Simulation summary

compound & symmetry & system & functional & remark & static dielectric constant & measured \\
\hline
ordered In₀.₅Al₀.₅S & Pnma & - & GGA-PBEsol & doubtful & 21.7 & - \\
BaP2O6 & P-31m & - & r²SCAN & - & 10.0 & - \\
SrH₄O₂BrCl & Cm & - & LDA & - & 5.2 & - \\
Rb₂Li₂TeSe & Imma & under uniaxial strain of -1% in the [001] direction & r²SCAN & - & 8.4 & - \\
brookite (titanium dioxide) & - & +1.6% strain along the [001] axis, no transverse cell relaxation & r2SCAN+D3(BJ)-ATM & - & 65.6 & unstrained TiO2 (brookite, Pbca): static permittivity = 78 (mean over directions) \\
CaSiO₃ (calcium metasilicate) & P2₁2₁2₁ & - & GGA-PBEsol & - & 8.6 & CaSiO3 (wollastonite, P-1): static permittivity = 6.17 (293 K) \\
ordered Y₂Se₀.₅S₂.₅ & Cm & - & GGA-PBEsol & - & 16.6 & - \\
KNaPH & P3m1 & - & GGA-PBEsol & - & 12.5 & - \\
La4S2TeSeH4 & C2/m & - & r2SCAN+D3(BJ)-ATM & - & 14.9 & - \\
InGaB₂N₄ & I-42m & - & r2SCAN+D3(BJ) & - & 14.1 & - \\
Al₃GaAs₂Sb₂ & C2 & - & GGA-PBEsol & doubtful & 13.8 & - \\
Li₂LaAlO₄ & I-42m & +0.8% equibiaxial strain in (110) & GGA-PBEsol & - & 14.7 & - \\
SrLi2GeS2Se2 & C2 & -1% biaxial strain in the (001) plane & GGA-PBEsol & - & 10.4 & - \\
ScBiSbInO₆ & R3 & at p = 2 GPa & r2SCAN+D3(BJ) & - & 18.2 & - \\
Ga4CO4 & I-4 & +1% uniaxial strain along [110] & r²SCAN & - & 7.8 & - \\
LiZnH₃ & R-3c & - & r²SCAN & doubtful: two programs disagree under PBEsol & 11.3 & - \\